MS1 gives K2SnMg2Te4 [C2/m] an average volume per atom of 35.4 Å³ per atom.

DFT (LDA) gives Ga3Al2Bi5 [I-4m2] an average volume per atom of 30.7 Å³ per atom.

DFT-HSE06 gives AgBi2AsS2 [I-4m2] (at 1 GPa) an average volume per atom of 27.5 Å³ per atom.

DFT-HSE06 gives Hf4CN3 [I4/mmm] an average volume per atom of 11.8 Å³ per atom.